InBr2Cl (C2) by HSE06+D3 -> mean distance from Cl to its 2 nearest neighbours 2.553 Å, mean distance from Br to its 2 nearest neighbours 2.677 Å
YCdRbBr3Cl3 (P1) by HSE06 hybrid DFT -> mean distance from Cl to its 2 nearest neighbours 2.661 Å